First-principles data

formula, symmetry, case, functional, remark, result
In2Al2N3As, Cmm2, on the lattice of Ga2Al2N3As, r²SCAN, -, mean distance to the closest neighbouring atom 1.967 Å; mean In-site bond distance (CN = 4) 2.184 Å
ZrSi2C3, Imm2, "+3% uniaxial strain along [010], other dimensions held", HSE06, -, mean distance to the closest neighbouring atom 1.950 Å; shortest bond length from C to its first coordination sphere 1.897 Å; distance from C to its farthest first-shell neighbor 2.155 Å
RuSbTe, P21/c, on the lattice of RuAsTe, r²SCAN, -, mean distance to the closest neighbouring atom 2.517 Å; mean Sb-site bond distance (CN = 4) 2.574 Å
CsYLuF7, Amm2, on the lattice of CsLuScF7, r²SCAN, -, mean distance to the closest neighbouring atom 2.220 Å; mean Y-site bond distance (CN = 7) 2.178 Å
WPdPt, Cmcm, "+3.6% biaxial strain in the (100) plane, other dimensions held", r²SCAN, -, mean distance to the closest neighbouring atom 2.741 Å; shortest bond length from W to its first coordination sphere 2.741 Å; distance from W to its farthest first-shell neighbor 2.856 Å
Mg2ZrLi, P4/mmm, on the lattice of Mg2ZrCu, PBEsol, -, mean distance to the closest neighbouring atom 2.850 Å; mean Li-site bond distance (CN = 12) 2.867 Å
Li3VO4, C2/m, on the lattice of Li3TaO4, HSE06, -, mean distance to the closest neighbouring atom 1.926 Å; mean V-site bond distance (CN = 6) 1.914 Å
Cs2Pb2I2Cl3Br, Amm2, +3.6% shear strain between [100] and [001], HSE06, -, mean distance to the closest neighbouring atom 3.130 Å; shortest bond length from Br to its first coordination sphere 3.033 Å; distance from Br to its farthest first-shell neighbor 3.033 Å
Cd2Zn3Al, R-3m, on the lattice of Mg2Zn3Al, r²SCAN, -, mean distance to the closest neighbouring atom 2.754 Å; mean Cd-site bond distance (CN = 16) 3.089 Å
W2NbIr, P4_2/mmc, on the lattice of Ta2NbIr, r²SCAN, -, mean distance to the closest neighbouring atom 2.640 Å; mean W-site bond distance (CN = 14) 2.987 Å
NaTl3Br4, Cmmm, "+3% uniaxial strain along [010], other dimensions held", r²SCAN, -, mean distance to the closest neighbouring atom 3.216 Å; shortest bond length from Na to its first coordination sphere 3.129 Å; distance from Na to its farthest first-shell neighbor 3.198 Å
Pt5GaP, P4/mmm, on the lattice of Pt5SnP, r²SCAN, -, mean distance to the closest neighbouring atom 2.564 Å; mean Ga-site bond distance (CN = 12) 2.843 Å
ScZr2MgN, P4/mmm, "+2.4% biaxial strain in the (001) plane, other dimensions held", r²SCAN, -, mean distance to the closest neighbouring atom 2.467 Å; shortest bond length from Mg to its first coordination sphere 3.222 Å; distance from Mg to its farthest first-shell neighbor 3.274 Å
Nb2Ru, I4/mcm, on the lattice of Nb2Fe, r²SCAN, -, mean distance to the closest neighbouring atom 2.604 Å; mean Ru-site bond distance (CN = 10) 2.607 Å
PbZrO3, R3c, -, PBEsol, doubtful, mean distance to the closest neighbouring atom 2.140 Å; length of lattice vector a 5.844 Å; c-axis lattice parameter 14.42 Å; mean Zr-site bond distance (CN = 6) 2.104 Å
AgGaSe2, P-4m2, on the lattice of AgAlSe2, HSE06, -, mean distance to the closest neighbouring atom 2.483 Å; mean Ga-site bond distance (CN = 4) 2.431 Å
MnPd7, Fm-3m, on the lattice of MnFe7, r²SCAN, doubtful: two programs disagree under PBEsol, mean distance to the closest neighbouring atom 2.602 Å; mean Pd-site bond distance (CN = 12) 2.602 Å
K3NaN4Br2, Cm, on the lattice of K3NaN4Cl2, r²SCAN, -, mean distance to the closest neighbouring atom 2.104 Å; mean Br-site bond distance (CN = 6) 3.085 Å
AlB2N3, Cmc2_1, "+3% biaxial strain in the (001) plane, other dimensions held", r²SCAN, -, mean distance to the closest neighbouring atom 1.637 Å; shortest bond length from B to its first coordination sphere 1.585 Å; distance from B to its farthest first-shell neighbor 1.690 Å
LaVO4, I4_1/a, on the lattice of LaTaO4, r²SCAN, -, mean distance to the closest neighbouring atom 1.861 Å; mean V-site bond distance (CN = 4) 1.730 Å
Zr2MgIn, Pmmm, on the lattice of Zr2ZnIn, r²SCAN, -, mean distance to the closest neighbouring atom 3.025 Å; mean Mg-site bond distance (CN = 12) 3.058 Å
Sb4Se4BrCl3, P3m1, "-3.6% uniaxial strain along [1-100], other dimensions held", r2SCAN+D3(BJ), -, mean distance to the closest neighbouring atom 2.777 Å; shortest bond length from Sb to its first coordination sphere 2.718 Å; distance from Sb to its farthest first-shell neighbor 3.004 Å
Ba2YAlO5, Imma, on the lattice of Ba2InAlO5, r²SCAN, -, mean distance to the closest neighbouring atom 2.079 Å; mean Y-site bond distance (CN = 6) 2.213 Å
ZrCo2Zn, I4/mmm, on the lattice of VCo2Zn, r²SCAN, -, mean distance to the closest neighbouring atom 2.462 Å; mean Zr-site bond distance (CN = 8) 2.462 Å